First-principles data

scandium chloride, two-dimensional (2D) nanosheet by HSE03 → electron affinity 3.77 eV
BiInSe3, two-dimensional (2D) nanosheet by TPSS (remark: doubtful) → electron affinity 4.51 eV
Sn2SSe, sheet by hybrid DFT (HSE06) → electron affinity 3.11 eV
Zr2Se3S, two-dimensional (2D) nanosheet by DFT (PBE) → electron affinity 5.21 eV
Ge2PBr, two-dimensional (2D) nanosheet, -2.4% biaxial strain in its plane by DFT (PBE) → electron affinity 4.28 eV
AlFeP2S6, sheet by DFT (PBEsol) → electron affinity 4.32 eV
Cd2SeS, two-dimensional (2D) nanosheet by DFT-LDA → electron affinity 4.99 eV
Mo2S3Se, two-dimensional (2D) nanosheet, +0.5% biaxial strain in its plane by HSE06@PBE (remark: doubtful) → electron affinity 3.88 eV
tungsten diselenide, two-dimensional (2D) nanosheet by DFT (PBE) → electron affinity 3.55 eV
SbI3, sheet by DFT (PBEsol) → electron affinity 3.92 eV
GeSb2Se2Te2, two-dimensional (2D) nanosheet by HSE06@PBE (remark: doubtful: the step to a band edge, which was taken from another method's bands, may not hold here) → electron affinity 4.71 eV
aluminum oxychloride, two-dimensional (2D) nanosheet, on the lattice of FeOCl by DFT (PBE) → electron affinity 2.30 eV
W2MoSe6, two-dimensional (2D) nanosheet, on the lattice of W2MoS6 by HSE06@PBE → electron affinity 3.24 eV
BiSbSeTe2, two-dimensional (2D) nanosheet, +1.5% uniaxial strain along a shortest lattice vector by HSE06@PBE → electron affinity 4.28 eV
GdYBr6, two-dimensional (2D) nanosheet by hybrid DFT (HSE06) → electron affinity 3.04 eV
CIPSe, two-dimensional (2D) nanosheet, -1% uniaxial strain along a shortest lattice vector by DFT (r2SCAN) → electron affinity 4.22 eV
Sb4Se3Te3, two-dimensional (2D) nanosheet, +4.5% biaxial strain in its plane by PBE+D3(BJ) (remark: doubtful) → electron affinity 4.75 eV
bismuth selenide, two-dimensional (2D) nanosheet, +2% biaxial strain in its plane by DFT (PBE) → electron affinity 5.37 eV
Bi2In2SeTe5, two-dimensional (2D) nanosheet by DFT (PBEsol) (remark: doubtful) → electron affinity 4.62 eV
Bi4Sb2Te9, two-dimensional (2D) nanosheet, -1% biaxial strain in its plane by DFT (PBEsol) → electron affinity 4.23 eV
indium monotelluride, two-dimensional (2D) nanosheet, +2% biaxial strain in its plane by DFT (PBE) → electron affinity 4.32 eV
TiSSe, two-dimensional (2D) nanosheet, on the lattice of HfSSe by DFT-LDA (remark: doubtful) → electron affinity 5.50 eV
tin telluride, two-dimensional (2D) nanosheet, -0.75% uniaxial strain in its plane, at right angles to a shortest lattice vector by DFT (PBEsol) (remark: doubtful: the k-points may have missed a band edge, or a crossing of bands) → electron affinity 3.44 eV
Cd2BiI, two-dimensional (2D) nanosheet by hybrid DFT (HSE06) (remark: doubtful) → electron affinity 3.95 eV
SnBiSbTe4, two-dimensional (2D) nanosheet, +3% biaxial strain in its plane by DFT (PBEsol) → electron affinity 4.80 eV
GeBiSbTe4, two-dimensional (2D) nanosheet, -1% biaxial strain in its plane by WC (remark: doubtful) → electron affinity 4.10 eV
PbBi2Te4, two-dimensional (2D) nanosheet by vdW-DF-C09 → electron affinity 4.31 eV
Bi2OSe2, sheet by DFT (PBE) → electron affinity 4.27 eV
phosphorus, two-dimensional (2D) nanosheet by DFT (r2SCAN) → electron affinity 4.10 eV
GeSSe, two-dimensional (2D) nanosheet, +2.4% uniaxial strain in its plane, at right angles to a shortest lattice vector by DFT (r2SCAN) (remark: doubtful) → electron affinity 5.69 eV
HfSnSeS3, two-dimensional (2D) nanosheet, +1.6% uniaxial strain in its plane, at right angles to a shortest lattice vector by revPBE → electron affinity 6.09 eV
ZrSSe, sheet by DFT (PBE) → electron affinity 5.15 eV